compound & symmetry & system & theory & remark & result \\
\hline
orthorhombic K$_{2}$H$_{2}$AlOF$_{5}$ & Cmcm, no. 63 & Ge on the Al site ($\mathrm{Ge_{Al}}$), 1 out of 4 & DFT-LDA & - & net spin moment of the cell 1 μB; largest spin moment on one atom 0.705 μB \\
rhombohedral MgAl$_{10}$O$_{16}$ & R3m, no. 160 & N on the O site ($\mathrm{N_{O}}$) (site 1 of 8), 1 out of 16 & PBEsol+SOC & - & net spin moment of the cell 0.998 μB; largest spin moment on one atom 0.426 μB; largest orbital moment on one atom, in size 0.001 μB \\
alpha-Si3N4 & P31c & Ag substituting for Si (site 1 of 2), 1 in 24 & BLYP & - & net spin moment of the cell 1 μB; largest spin moment on one atom 0.282 μB \\
rhombohedral Al$_{7}$P$_{6}$As & R3m, no. 160 & neutral antisite As on the Al sublattice ($\mathrm{As_{Al}}$) (site 4 of 7), 56-atom host supercell & DFT-LDA & - & net spin moment of the cell 0.000 μB; largest spin moment on one atom 0.000 μB \\
kesterite Ag$_{2}$ZnGeSe$_{4}$ & - & Cl on the Se site ($\mathrm{Cl_{Se}}$), 1 out of 16 & r2SCAN+rVV10 & - & net spin moment of the cell 1 μB; largest spin moment on one atom 0.218 μB \\
tetragonal MnSe (manganese selenide) & I$\bar{4}$m2, no. 119 & Al on the Mn site ($\mathrm{Al_{Mn}}$), 1 out of 16 & AM05 & doubtful: the moment doesn't fit the electron count, so bands are partly filled on this k-mesh & net spin moment of the cell 4.42 μB; largest spin moment on one atom 4.100 μB \\
CaI2 & R-3m & neutral Ca interstitial, 36-atom cell & r2SCAN+rVV10 & - & net spin moment of the cell 0.000 μB; largest spin moment on one atom 0.000 μB \\
monoclinic HgZn$_{2}$SSe$_{2}$ & Cm, no. 8 & Sb on the Se site ($\mathrm{Sb_{Se}}$) (next to 2 Hg and 2 Zn), 1 out of 12 & r2SCAN+D4 & doubtful & net spin moment of the cell 0.333 μB; largest spin moment on one atom 0.074 μB \\
orthorhombic AgCrTiS$_{4}$ & I2$_{1}$2$_{1}$2$_{1}$, no. 24 & As on the S site ($\mathrm{As_{S}}$) (next to 1 Ag, 2 Cr and 1 Ti), 1 out of 16 & r2SCAN meta-GGA & doubtful: the moment doesn't fit the electron count, so bands are partly filled on this k-mesh & net spin moment of the cell 11.33 μB; largest spin moment on one atom 2.884 μB \\
cubic Ba$_{2}$LaFeO$_{6}$ & Fm$\bar{3}$m, no. 225 & Rb on the Ba site ($\mathrm{Rb_{Ba}}$), 1 out of 8 & DFT (PBEsol) & not the ground state & net spin moment of the cell 13 μB; largest spin moment on one atom 2.288 μB \\
thortveitite (scandium disilicate) & - & Te on the Sc site ($\mathrm{Te_{Sc}}$), 1 out of 8 & DFT (PBEsol) & - & net spin moment of the cell 1 μB; largest spin moment on one atom 0.292 μB \\
ZnB2C8N8 & - & neutral C vacancy defect (v_C) (site 1 of 2) in a sheet, 19-atom cell & r2SCAN meta-GGA & - & net spin moment of the cell 2 μB \\
D022 VPd$_{3}$ & I4/mmm, no. 139 & Ag on the Pd site ($\mathrm{Ag_{Pd}}$) (site 1 of 2), 1 out of 24 & EV93 & doubtful & net spin moment of the cell 6.484 μB \\
RbCaVCl6 & P312 & neutral Cl interstitial, 27-atom cell & AM05 & - & net spin moment of the cell 5 μB; largest spin moment on one atom 1.620 μB \\
Cd6SeTe5 & P3m1 & neutral Cd vacancy (site 2 of 6), 36-atom cell & DFT (PBEsol) & doubtful & net spin moment of the cell 0.432 μB; largest spin moment on one atom 0.045 μB \\
lithium niobate-type magnesium titanate & - & Ru on the Ti site ($\mathrm{Ru_{Ti}}$), 1 out of 8 & r2SCAN meta-GGA & - & net spin moment of the cell 2 μB \\
half-Heusler TiPtGe & - & Te on the Ge site ($\mathrm{Te_{Ge}}$), with 12.5% tellurium & r2SCAN meta-GGA & - & net spin moment of the cell 2 μB; largest spin moment on one atom 0.287 μB \\
monoclinic Ba$_{2}$LaNbO$_{6}$ & C2/m, no. 12 & Mn on the Nb site ($\mathrm{Mn_{Nb}}$), 1 out of 4 & HLE16 & - & net spin moment of the cell 2 μB; largest spin moment on one atom 3.437 μB \\
NaSrRhF6 & P312, no. 149 & La on the Sr site, 16.7% La & WC & - & net spin moment of the cell 1 μB; largest spin moment on one atom 0.124 μB \\
monoclinic KTcCl$_{3}$ & Cc, no. 9 & neutral Tc self-interstitial ($\mathrm{Tc_{i}}$), 40-atom host supercell & r2SCAN meta-GGA & - & net spin moment of the cell 1 μB; largest spin moment on one atom 0.821 μB \\
RbGd2CuS4 & Cmcm & Lu substituting for Gd, 12.5% Lu & PBEsol+SOC & doubtful & net spin moment of the cell 48.67 μB; largest spin moment on one atom 6.714 μB; largest orbital moment on one atom, in size 0.045 μB \\
Zn2Cr3GaSe8 & R-3m & neutral Ga-on-Cr antisite, 28-atom cell & r2SCAN meta-GGA & not the ground state & net spin moment of the cell 15 μB; largest spin moment on one atom 3.030 μB \\
monoclinic LiSr$_{2}$SiO$_{4}$F & P2$_{1}$/m, no. 11 & Ga on the Si site ($\mathrm{Ga_{Si}}$), 1 out of 4 & r2SCAN meta-GGA & doubtful & net spin moment of the cell 1 μB; largest spin moment on one atom 0.428 μB \\
tetragonal Cu$_{6}$MnWSe$_{8}$ & P$\bar{4}$m2, no. 115 & Bi on the Se site ($\mathrm{Bi_{Se}}$) (next to 3 Cu and 1 Mn), 1 out of 16 & DFT (PBEsol) & - & net spin moment of the cell 5 μB; largest spin moment on one atom 2.853 μB \\